Simulation summary

formula, symmetry, case, theory, remark, result
WMoS4, -, "atomically thin sheet, uniaxial strain of +3.2% parallel to the shortest primitive vector, no Poisson relaxation", revPBE, -, energy relative to the unstrained structure 11.22 meV atom⁻¹; uniaxial stress (tension positive) 3.797 N/m
In5Ga3P3Sb5, Pm, +2.4% (100) biaxial strain, r2SCAN meta-GGA, -, energy relative to the unstrained structure 8.724 meV atom⁻¹; average in-plane stress (tensile positive) 2.022 GPa
GeSb2Se2Te2, R3m, "+1.6% biaxial strain in (0001), no Poisson relaxation", rev-vdW-DF2, -, energy relative to the unstrained structure 4.549 meV atom⁻¹; average in-plane stress (tensile positive) 1.569 GPa
SbAsN2, -, "sheet, +2.25% biaxial strain in its plane", DFT (PBE), -, energy relative to the unstrained structure 7.554 meV atom⁻¹; mean in-plane 2D stress (positive = tensile) 1.645 N/m
SnGeSiN4, Pm, -1% (001) biaxial strain, DFT (PBE), -, energy relative to the unstrained structure 2.496 meV atom⁻¹; average in-plane stress (tensile positive) -2.886 GPa
Cd3Se2Te, Cmc21, -1% biaxial strain in the (010) plane, DFT (PBEsol), -, energy relative to the unstrained structure 1.766 meV atom⁻¹; average in-plane stress (tensile positive) -0.815 GPa
h-boron nitride, -, under uniaxial strain of -0.75% in the [0001] direction, rev-vdW-DF2, -, energy relative to the unstrained structure 0.138 meV atom⁻¹; longitudinal stress in uniaxial tension (+) or compression (−) -0.285 GPa
TiSi6C7, R3m, -1.5% (0001) biaxial strain, MACE-MPA-0 (machine-learned potential), -, energy relative to the unstrained structure 7.649 meV atom⁻¹; average in-plane stress (tensile positive) -7.550 GPa
HfZr3O8, P-4m2, +1.6% (110) biaxial strain, DFT (PBEsol), -, energy relative to the unstrained structure 6.684 meV atom⁻¹; average in-plane stress (tensile positive) 6.117 GPa
SiO2, Ima2, -2.4% biaxial strain in the (001) plane, DFT (PBEsol), -, energy relative to the unstrained structure 7.392 meV atom⁻¹; average in-plane stress (tensile positive) -2.315 GPa
Mn2Ir2SnSi, Pmn21, "+2% biaxial strain in (001), no Poisson relaxation", PET-OMat-S (machine-learned potential), -, energy relative to the unstrained structure 7.881 meV atom⁻¹; average in-plane stress (tensile positive) 3.922 GPa
HfZr2NbO8, P-4m2, +3% biaxial strain in the (110) plane, DFT (PBEsol), -, energy relative to the unstrained structure 21.47 meV atom⁻¹; average in-plane stress (tensile positive) 10.08 GPa
gamma-indium monoselenide, -, under uniaxial strain of +0.8% in the [11-20] direction, HSE06+D3(BJ)-ATM, doubtful: it includes the strain energy of another functional's geometry, energy relative to the unstrained structure 1.256 meV atom⁻¹
lead(II) chloride, -, "atomically thin sheet, +1% uniaxial strain along the shortest lattice vector", RPBE, -, energy relative to the unstrained structure 0.091 meV atom⁻¹; uniaxial stress (tension positive) 0.161 N/m
Mg2PdAg, P4/mmm, "+3.6% biaxial strain in (110), no Poisson relaxation", PET-OMat-S (machine-learned potential), -, energy relative to the unstrained structure 21.14 meV atom⁻¹; average in-plane stress (tensile positive) 4.926 GPa
ZrHfO4, P-4m2, +2% biaxial strain in the (001) plane, PET-MAD-S 1.6 (machine-learned potential), -, energy relative to the unstrained structure 15.91 meV atom⁻¹; average in-plane stress (tensile positive) 11.05 GPa
Sc3AlN4, R-3m, under uniaxial strain of -0.8% in the [0001] direction, PET-MAD-S 1.6+D3(BJ) (machine-learned potential), -, energy relative to the unstrained structure 0.904 meV atom⁻¹; longitudinal stress in uniaxial tension (+) or compression (−) -3.570 GPa
antifluorite beryllium carbide, -, under uniaxial strain of -1.5% in the [110] direction, DFT (PBEsol), -, energy relative to the unstrained structure 2.423 meV atom⁻¹; longitudinal stress in uniaxial tension (+) or compression (−) -7.781 GPa
GeSi2O6, C2, -1.5% biaxial strain in the (001) plane, DFT (PBEsol), -, energy relative to the unstrained structure 1.569 meV atom⁻¹; average in-plane stress (tensile positive) -1.217 GPa
AgSbSe2, P4/mmm, +1.5% uniaxial strain along [110], PET-OMat-S (machine-learned potential), -, energy relative to the unstrained structure 1.247 meV atom⁻¹; longitudinal stress in uniaxial tension (+) or compression (−) 1.094 GPa
InAlPAs, Pmm2, +3% shear deformation between [100] and [001], PET-MAD-S 1.6 (machine-learned potential), -, energy relative to the unstrained structure 3.283 meV atom⁻¹; shear stress component 1.427 GPa
GeSi3C4, P3m1, +0.75% biaxial strain in the (0001) plane, PET-MAD-S 1.6 (machine-learned potential), -, energy relative to the unstrained structure 2.041 meV atom⁻¹; average in-plane stress (tensile positive) 3.999 GPa
GeSi3O8, C2/m, +0.5% biaxial strain in the (001) plane, PET-OMat-S (machine-learned potential), -, energy relative to the unstrained structure 0.657 meV atom⁻¹; average in-plane stress (tensile positive) 2.499 GPa
zinc-blende mercury selenide, -, +4.5% (001) biaxial strain, DFT (PBEsol), -, energy relative to the unstrained structure 12.43 meV atom⁻¹; average in-plane stress (tensile positive) 1.542 GPa
In2BSb3, P-3m1, "+2% biaxial strain in (11-20), no Poisson relaxation", r2SCAN meta-GGA, doubtful, energy relative to the unstrained structure 5.650 meV atom⁻¹
Ta2MoOs, Fm-3m, "+3% biaxial strain in (001), no Poisson relaxation", SevenNet-l3i5 (machine-learned potential), -, energy relative to the unstrained structure 45.72 meV atom⁻¹; average in-plane stress (tensile positive) 13.91 GPa
Nb2AsP, Imm2, -0.5% biaxial strain in the (001) plane, PET-MAD-S 1.6 (machine-learned potential), -, energy relative to the unstrained structure 0.788 meV atom⁻¹; average in-plane stress (tensile positive) -1.512 GPa
Ga4P2AsSb, I-4, +1.6% (110) biaxial strain, GFN1-xTB (tight binding), -, energy relative to the unstrained structure 4.660 meV atom⁻¹; average in-plane stress (tensile positive) 1.897 GPa
rhombohedral bismuth ferrite, -, -3% (0001) biaxial strain, DFT (PBE), not the ground state; doubtful, energy relative to the unstrained structure 16.06 meV atom⁻¹
spinel CuTi2S4, -, +2% (001) biaxial strain, MACE-MPA-0 (machine-learned potential), -, energy relative to the unstrained structure 5.083 meV atom⁻¹; average in-plane stress (tensile positive) 2.360 GPa
In3Ga2AlN6, P3m1, under uniaxial strain of -1.5% in the [11-20] direction, DFT (PBEsol), -, energy relative to the unstrained structure 1.931 meV atom⁻¹; longitudinal stress in uniaxial tension (+) or compression (−) -3.030 GPa
Pd3Nb2Se8, Pbam, +2% (001) biaxial strain, PET-MAD-S 1.6 (machine-learned potential), -, energy relative to the unstrained structure 2.325 meV atom⁻¹; average in-plane stress (tensile positive) 0.860 GPa